formula; system; method; remark; molecular adsorption energy (negative if bound) [eV]
a-Al₂O₃ with 7.2 F/nm²; MoCl5 adsorbed, 1.11 nm² cell; HSE06-D3(BJ)//r2SCAN+rVV10; "not checked against measurements; includes a rearrangement of the surface; one patch of a glass that a learned potential made; the adsorbed molecule has a nearly broken bond; the slab has a lower form"; -1.80
amorphous SiO₂ surface with an OH density of 4.1 nm⁻²; "HfCl4 adsorbed on a full inhibitor layer of (tert-butyl)(dimethylamino)dimethylsilane (bound by SiMe2(tBu)(NMe2) + H* → SiC6H15* + C2H7N; 2.1 per nm²), 1.45 nm² cell"; HSE06-D3(BJ)//r2SCAN+rVV10; "not checked against measurements; one patch of a glass that a learned potential made; the slab has a lower form"; -0.84